DFT results

compound & symmetry & system & method & remark & theoretical electronic band gap [eV] & expt. \\
\hline
In2SeS & R3m & - & DFT (LDA) & - & 0.38 & - \\
RbCaInP2 & P-4m2 & -1.2% biaxial strain in the (001) plane & PBEsol+D3(BJ) & - & 0.98 & - \\
HgBr (mercury monobromide) & I4/mmm & - & DFT-HSE06 & - & 2.77 & - \\
CoCu2 & P-3m1 & at 4 GPa & optB88-vdW & - & 0.00 & - \\
Ga$_{2}$SeS & P3m1 & - & HSE06@PBE & - & 1.75 & - \\
Sn3Ge3Si2 & Pmm2 & +2% uniaxial strain along [010] & PBE0 & - & 0.00 & - \\
Mg$_{2}$Zn$_{3}$O$_{5}$ & Imm2 & +3.6% biaxial strain in the (010) plane & DFT-PBEsol & - & 1.25 & Zn0.6Mg0.4O (alloy, wurtzite, P63mc): optical gap = 4.35 eV (film, 298 K, approximate, excitonic absorption edge, barrier layers, optical transmittance) \\
TaW3Se5Te3 & Pm & -1.5% uniaxial strain along [100] & PBE+D3(BJ) & - & 0.00 & - \\
K$_{2}$ReI$_{6}$ (dipotassium hexaiodorhenate) & Fm-3m & - & HSE06@PBE & not the ground state & 1.98 & - \\
VWSe4 & Cmmm & - & DFT (LDA) & - & 0.00 & - \\
Mg$_{2}$Cd$_{2}$ZnHgTe$_{6}$ & C2 & +1% biaxial strain in the (100) plane, other dimensions held & PBE+D3(BJ) & - & 0.72 & - \\
Si$_{2}$GeO$_{6}$ & C222 & -3% biaxial strain in the (100) plane & PBE0@PBE & - & 7.24 & - \\
Pb$_{2}$ZrTiO$_{6}$ (lead zirconate titanate 50/50) & P4mm & +1% uniaxial strain along [110] & GLLB-SC & - & 4.16 & - \\
MgCdH3F & Amm2 & on the lattice of MgHgH3F & DFT-PBEsol & - & 1.53 & - \\
Li$_{5}$SbO$_{5}$ & C2/m & -3% uniaxial strain along [001] & DFT-PBE & - & 2.41 & - \\
TaNb$_{4}$C$_{5}$ & R-3m & at 12 GPa & DFT-PBE & - & 0.00 & - \\